r²SCAN+rVV10 with HSE06 band edges run on K2Au2SnS4 (P-1), Sn-site Sb finished: number of unpaired spins in charge state +1 = 0.00, number of unpaired spins in charge state 0 = 1, number of unpaired spins in charge state -1 = 0.00
HSE06 run on Zn3BeTe4 (P-43m), Zn-site Cr finished: (−1/0) acceptor level above the valence band = 1.43 eV, (−1/0) acceptor level below the conduction band = 1.35 eV
r²SCAN+rVV10 run on cubic AlSb, (100) surface plane, terminated by half a layer of Al, with Sb beneath, from the bulk band edges finished: E_vac − E_CBM = 3.7 eV; vs observed: AlSb (zincblende, F-43m): electron affinity = 3.65 eV
r²SCAN+rVV10 run on Cu2MgSnTe4 (I-42m), (110) surface, ending in Cu2Te2 over MgSnTe2, from the bulk band edges finished: valence band maximum below the vacuum level = 5.4 eV
r²SCAN+rVV10 run on BaPb2(CO3)2F2 (R-3m), (10-11) surface plane, Pb-terminated, with O (out of 3 O), F, C, 2 O (out of 3 O) and Ba beneath, from the bulk band edges finished: valence band maximum below the vacuum level = 5.7 eV
r²SCAN+rVV10 run on Ca2SnSe3 (P-3m1), (0001) surface plane, terminated by half a layer of Sn, with Se beneath finished: computed band gap at the surface = 1.21 eV
r²SCAN+rVV10 run on La2Sb (I4/mmm), (001) surface, ending in La over Sb finished: vertical relaxation of surface lanthanum (negative towards the centre of the slab) = -0.19 Å
r²SCAN with HSE06 band edges run on stannite Cu2ZnSiS4 (I-42m), Si on Zn's site finished: number of unpaired spins in charge state +2 = 0.00, number of unpaired spins in charge state +1 = 1, number of unpaired spins in charge state 0 = 0.00, number of unpaired spins in charge state -1 = 1
r2SCAN run on Zn3(HPO4)(SeO3)2·H2O (P-1), (1-10) surface plane, O-terminated, with half a layer of O, half a layer of Se, H, half a layer of O, ZnSe, O and O beneath finished: vertical relaxation of surface oxygen (negative towards the centre of the slab) = -0.34 Å
HSE06 run on Mg3N2 (Ia-3), Mg vacancy (remark: further charges may be stable) finished: (+3/+4) transition level above the valence band = 0.20 eV, (+3/+4) transition level below the conduction band = 2.55 eV, (0/+3) transition level above the valence band = 0.66 eV, (0/+3) transition level below the conduction band = 2.09 eV, (−1/0) acceptor level above the valence band = 1.05 eV, (−1/0) acceptor level below the conduction band = 1.71 eV
HSE06 run on hexagonal La2O3 (P-3m1), Al on La's site next to Zr on La's site finished: association energy (positive if bound) for (Al_La–Zr_La)[+1] formed from Al_La[0] + Zr_La[+1] = 0.32 eV, association energy (positive if bound) for (Al_La–Zr_La)[−1] formed from Al_La[0] + Zr_La[−1] = 0.55 eV
HSE06 run on Al2TeSe2 (I41md), Cr on Al's site (remark: further charges may be stable) finished: (−1/0) acceptor level above the valence band = 1.08 eV, (−1/0) acceptor level below the conduction band = 2.20 eV, (−2/−1) double acceptor level above the valence band = 2.74 eV, (−2/−1) double acceptor level below the conduction band = 0.55 eV
r²SCAN with HSE06 band edges run on AlVO4 (C2/m), Al-site Si (remark: further charges may be stable) finished: luminescence band width at 300 K for capture of a hole by the defect with charge 0 = 0.62 eV
r2SCAN run on monoclinic HfO2, O vacancy adjacent to H in an interstitial position (remark: the atom fills the vacancy) finished: (+1/+3) transition level above the valence band = 1.45 eV, (−1/+1) transition level above the valence band = 4.36 eV
r²SCAN+rVV10 run on C2H7GdO8S (P-1), (01-1) surface plane, terminated by H (out of HO), with H (out of GdC2H2O2), O, O, H, H, H, GdC2HO2 (out of GdC2H2O2), O (out of HO) and O beneath, from the bulk band edges finished: E_vac − E_CBM = 1.8 eV
r²SCAN+rVV10 with HSE06 band edges run on ordered SiSe1.5S0.5 (Cm), Si-site Fe (remark: further charges may be stable) finished: 0–0 transition energy for electron capture starting from charge state 0 = 1.82 eV, reorganization energy for electron capture by the q = 0 defect = 0.43 eV, average phonon energy for electron capture in charge state 0 = 28 meV, lower-bound estimate of the Huang–Rhys parameter S for electron trapping in charge state 0 = 15.2, classical energy barrier to non-radiative electron capture by the defect in charge state 0 = 1.13 eV, photoluminescence peak energy for radiative recombination of a conduction-band electron with the defect in charge state 0 = 1.40 eV
r²SCAN+rVV10 run on Ba2Zn2Bi2O (P63/mmc), (10-11) surface plane, terminated by half a layer of Ba, with Bi beneath finished: work function φ = 3.7 eV
r2SCAN run on oP10-CrB4, dilute Cr-site Sr (remark: with a chemical potential of -1.36 eV for the replaced atom) finished: solution energy referenced to the solute's elemental chemical potential = 10.09 eV
DD-RSH-CAM run on ZrMo2O8 (C2/m), Mo-site Nb finished: PL band width W(300 K) for electron capture by the 0 state = 0.87 eV
r²SCAN+rVV10 with HSE06 band edges run on CsHoZnTe3 (Cmcm), Ho-site Mg, at the chemical potential limit most favorable to the defect (remark: further charges may be stable) finished: charge-state +1 formation energy (EF at the VB maximum) = 0.94 eV, charge-state 0 formation energy (EF at the VB maximum) = 0.62 eV, charge-state -1 formation energy (EF at the VB maximum) = 0.90 eV
HSE06 run on Sr2ZnO3 (Pnma), Sr-site La, Wyckoff site 4c, atomic coordinates 0.09, 0.25, 0.22 finished: (0/+1) donor level above the valence band = 4.27 eV, (0/+1) donor level below the conduction band = 0.03 eV
DD-RSH-CAM run on zincblende MgTe, Te vacancy finished: (0/+2) transition level above the valence band = 2.19 eV, (0/+2) transition level below the conduction band = 1.85 eV, (−1/0) acceptor level above the valence band = 3.36 eV, (−1/0) acceptor level below the conduction band = 0.68 eV, (−2/−1) double acceptor level above the valence band = 3.75 eV, (−2/−1) double acceptor level below the conduction band = 0.28 eV
r2SCAN run on KAsF6 (R-3m), (10-11) surface plane, terminated by half a layer of K, with 2 F beneath, from the bulk band edges finished: E_vac − E_CBM = 1.7 eV
r²SCAN with HSE06 band edges run on Li4InAsO6 (C2), As antisite on the In site (remark: further charges may be stable) finished: (0/+2) transition level above the valence band = 3.05 eV, (0/+2) transition level below the conduction band = 1.85 eV
r²SCAN+rVV10 run on hexagonal GeSb4Te7, (0001) surface plane, Te-terminated, with Sb, Te and Sb beneath and, on the other side, Te-terminated, with Sb, Te and Ge beneath finished: mean surface energy γ = 0.16 J/m^2, work of cleavage = 20.0 meV/Å², average tensile surface stress (τ11 + τ22)/2 = 0.2 N/m
r2SCAN run on ScTi2Sn (Cmcm), (010) surface plane, Sc-terminated, with Sn beneath finished: half the trace of the surface stress tensor (tensile positive) = 0.7 N/m
r²SCAN with HSE06 band edges run on InGaO3 II, native Ga interstitial, at the chemical potential limit most favorable to the defect (remark: further charges may be stable) finished: charge-state +3 formation energy (EF at the VB maximum) = -4.49 eV, charge-state +2 formation energy (EF at the VB maximum) = -1.66 eV, charge-state +1 formation energy (EF at the VB maximum) = 1.17 eV
r²SCAN+rVV10 with HSE06 band edges run on CuAu-I In0.5Al0.5As, native Al interstitial, at the chemical potential limit most favorable to the defect (remark: further charges may be stable) finished: defect formation enthalpy with the Fermi energy at midgap = 3.00 eV
r²SCAN with HSE06 band edges run on Bi2Mo3O12 (P21/c), H in an interstitial position finished: (0/+1) donor level above the valence band = 2.87 eV, (0/+1) donor level below the conduction band = 0.82 eV
HSE06 run on Ca3AlN3 (P21/c), N-site C, on the 4e position, fractional coordinates 0.26, 0.62, 0.53 finished: (0/+1) donor level above the valence band = 0.84 eV, (0/+1) donor level below the conduction band = 2.80 eV, (−1/0) acceptor level above the valence band = 1.63 eV, (−1/0) acceptor level below the conduction band = 2.01 eV
r2SCAN run on beta-Na2CuP2O7, (001) surface plane, terminated by half a layer of CuO2, with O beneath finished: surface formation energy = 0.6 J/m^2
r²SCAN with HSE06 band edges run on theta-Al2O3 (C2/m), C on O's site, site 4i at 0.5 0 0.76 (remark: further charges may be stable) finished: ZPL position for hole capture by a center of charge -1 = 3.85 eV, Franck–Condon shift for hole capture at charge -1 = 1.27 eV, mean phonon energy Eph for capture of a hole by the -1 charge state = 73 meV, Huang–Rhys factor (lower bound) for hole capture in the -1 charge state = 17.4, classical NMP hole-capture barrier (initial charge state -1) = 1.32 eV, luminescence peak if a centre of charge -1 captures a hole radiatively = 2.59 eV